With r²SCAN, we obtain for Ca2Ag4Zn3In in P-4m2 an absorption of a small sphere in water (400 to 700 nm) of 30 μm²/μm³ and an absorption of a small sphere in water (700 to 1350 nm) of 2.4 μm²/μm³.
With r²SCAN, we obtain for V5W4Pd in P4/mmm an absorption of a small sphere in water (400 to 700 nm) of 12 μm²/μm³ and an absorption of a small sphere in water (700 to 1350 nm) of 3.4 μm²/μm³.